r²SCAN+rVV10 on rescaled rev-vdW-DF2 geometries gives outward diffusion of F at the Si-terminated C49-TiSi₂(021) surface (axes a < c < b, the most weakly bound atom of an adsorbed layer of 9.8 F atoms/nm² (8 per cell), with the others left on the surface, from its most stable site 2.37 to 4.73 Å deep to that up to 2.37 Å deep) (remark: not checked against measurements; the real surface would probably be partly covered by its own adatoms; a lower minimum on the inner side makes the barrier from there higher; the saddle leads to a state with a displaced host atom; not the effective barrier, as the route passes a lower minimum that would trap the atom) a transition-state energy relative to the initial state, excluding zero-point energy of 0.17 eV.
harmonic transition-state theory on RPBE//rev-vdW-DF2 gives cyclo[CCHCHCHCH](ads) + O(ads) → cyclo[CCCHCHCH](ads) + OH(ads) on Ir(100) a log10(kf/s⁻¹) at 200 °C, per site at unit coverages of 2.0, a log10(kf/s⁻¹) at 300 °C, per site at unit coverages of 3.9, a log10(kf/s⁻¹) at 400 °C, per site at unit coverages of 5.2 and a log10 of the site-normalized backward rate constant in s⁻¹ at unit coverages, 300 °C of 2.6.
r²SCAN+rVV10 gives ZrO₂:Y,H (antipolar Pbca, Y = 3.12% of cations, H = 1.56% of anions) (stress-free, one quasi-random Zr31YO63H cell) an average Bader charge of Y of 2.22 e, an average Bader charge of Zr of 2.69 e, an average Bader charge of O of -1.35 e and an average Bader charge of H of -0.66 e.
r²SCAN+rVV10 gives the TiN/o-Hf₀.₅Zr₀.₅O₂/TiN stack in short circuit ((001)-oriented Pca2_1 film, Ti-terminated (111) electrodes) (8 cation planes thick, ordered alloy, rock-salt TiN strained to fit the film, single domain, polarization counted from cubic fluorite, with Ga in place of all the outermost cations and 1/2 O removed for each outermost cation at its top interface, polarized away from the top interface) (remark: not checked against measurements; an interface reacted; the film became distorted at an interface) an Ez in the film (+z along the out-of-plane polarization) of -10.1 MV/cm.
transition-state theory on HSE06-D3(BJ)//r²SCAN+rVV10 with a ωB97M-V cluster correction predicts that the etch step (*O)SiF3 + COF2(g) → *OCOF + SiF4(g) (COF2 breaking the last Si-O back bond; once the site has reacted with 2 HF) on amorphous SiO₂ with 4.1 × 10¹⁴ F atoms/cm² (at the Si that starts bonded to F at 1.56, F at 1.57, F at 1.57 and O at 1.60 Å, whose 1.60 Å bond breaks, 1.45 nm² cell) (remark: r2SCAN+rVV10 missed its lab check on barriers; one patch of a glass that a learned potential made; one site of one small amorphous model; the surface is metastable, as it has a lower form) has a log10 reaction rate (s⁻¹ per free site, from gas, 1 Torr, 25 °C) of -38.8, a log10 reaction rate (s⁻¹ per free site, from gas, 1 Torr, 250 °C) of -22.4, a log10 reaction rate (s⁻¹ per free site, from gas, 1 Torr, 600 °C) of -13.5, a log₁₀[k(25 °C)/s⁻¹] for reaction from the adsorbed complex of -32.4, a log₁₀[k(250 °C)/s⁻¹] for reaction from the adsorbed complex of -14.2 and a log₁₀[k(600 °C)/s⁻¹] for reaction from the adsorbed complex of -4.5.
rev-vdW-DF2 gives a 6-atom Sn cluster on Si(111), with one CH3 on each top Si atom (unreacted with the surface) (remark: the same calculation in r2SCAN+rVV10 missed its lab check) a total energy difference, heaped or upright configuration minus flat-lying configuration of -1.32 eV.
rev-vdW-DF2 predicts that solid Cr(C10H14O)(CO)3 (C10H14O has SMILES CCOCCc1ccccc1) (molecular crystal, space group P21/c, 4 formula units per primitive cell) has a crystal density of 1.538 g/cc, a unit cell dimension along the unique axis of 17.888 angstrom and a lowest zone-centre optical phonon wavenumber of 21 1/cm.
HSE06 ΔSCF on r²SCAN geometries predicts that Si on La's site next to interstitial H in hexagonal La2O3 in P-3m1 (charge 0, atom: O with 5 La at 2.40 to 2.83 Å, 3.7 Å from the defect) (remark: such values missed their lab check) has a ΔEB(O 1s) relative to the same site in the perfect lattice of -0.30 eV and an O 1s core-level binding energy shift relative to the average over O sites in the perfect crystal of -0.56 eV.
optB88-vdW//rev-vdW-DF2 gives the reaction Ni(dmap)2(g) + 2 SiH3N(CH3)2(g) → NiSi2(s) + Hdmap(g) + CH3N(CH3)CH2C(CH3)O(g) + 2 HN(CH3)2(g) + 2 H2(g) (Hdmap: 1-dimethylamino-2-propanol, dmap: 1-dimethylamino-2-propoxide) (remark: this method missed its lab check, putting depositions too far uphill) an electronic energy of reaction of -0.24 eV, a reaction free energy at 200 °C with each gas at 1 bar of -2.46 eV, a reaction free energy at 300 °C with each gas at 1 bar of -2.91 eV and a reaction free energy at 400 °C with each gas at 1 bar of -3.36 eV.
DFT-r2SCAN predicts that Co diffusion along the coincidence interface of Cu(001) with TiN(001) (matched at 13:9 surface cells, rotated by 33.7°, TiN strained by 1.5% and 1.5%) (remark: this method missed its lab check; an idealized interface; may depend on the cell's width) has a segregation energy from the energetically most favorable site in bulk copper (negative if exothermic) of -0.39 eV.
DFT-r2SCAN predicts that lithium diffusing by the vacancy mechanism in ZrC in Fm3̄m (on Zr's site, paired with a vacancy of Zr) (remark: this method missed its lab check) has an activation energy of diffusion at a fixed vacancy concentration of 1.89 eV.
DFT-r2SCAN gives an In atom (bonded to 5 O; 3.27 Å from the defect) at interstitial H (charge -1; as H on metal; nearest metals Ga at 1.5 Å, In at 2.3 Å, Ga at 3.2 Å, In at 3.3 Å and Ga at 3.3 Å) in amorphous In-Ga oxide (In:Ga = 1:1) (remark: such values missed their lab check, which had only other elements; a learned potential made the glass; usually not the lowest form at this charge) a ¹¹⁵In nuclear quadrupole coupling constant (C_Q) of 185 MHz and an asymmetry parameter of the nuclear quadrupole interaction of 0.66.
DFT-r2SCAN predicts that the Y_Al-B_Al associate in AlN (in its lowest form at each charge) (remark: not checked against measurements) has a P_min (q = -1, EF at VBM), lowest principal value of the elastic dipole tensor Pij (P > 0 for expansion) of -3.1 eV, a middle eigenvalue of the elastic dipole tensor, charge state -1, EF at the valence band maximum (positive for lattice expansion) of 10.8 eV and an elastic dipole tensor, max. principal value (q = -1, EF at VBM, > 0 for expansion) of 29.6 eV.
r²SCAN+rVV10 gives the band of the skeletal bend at CH bonded to two C and Co (mixed with the Co-C stretch of CH bonded to two C and Co; the lower in wavenumber of 2 such; one mode per cell) at the reacting site after the step aniline → NHPh* + H* (aniline dissociates at a bond to H) on pristine Co(0001) slab (0.8 nm² cell) (remark: such values missed their lab check in r2SCAN+rVV10; the product may have lower forms) an ω_harm of 492 1/cm and a harmonic vibrational frequency upon H-to-D isotopic substitution of 457 1/cm.
r²SCAN+rVV10 gives an O vacancy near the interface of HfO2/SiO2 on Si0.75Ge0.25(001) strained to Si (0.7 Å into the amorphous SiO2 from interface 1, the upper (001) face of Si0.75Ge0.25 against SiO2, total charge 0, reaction: Si-Si + HF → Si-F + H-Si) (remark: one path at one site in one model; the products have a lower arrangement; not checked against measurements) an activation energy for the reverse reaction, Ea,r of 2.72 eV and an EFS − EIS of -1.63 eV.
PBE0-D3(BJ)/SMD//B3LYP-D4 predicts that OH⁻-induced splitting of Si(OH)₂F-OSiH₃ (SiO₂ model cluster) at its Si–O bond under aqueous conditions (6 further explicit waters, etchant at 1 mol/L, associative path) (remark: this method missed its lab check) has a Δ‡G at 25 °C (greatest increase from the reactants or any preceding local minimum) of 59.1 kJ/mol and a log10 of the Eyring rate constant per bond (s⁻¹) at 25 °C and 1 M etchant of 2.4.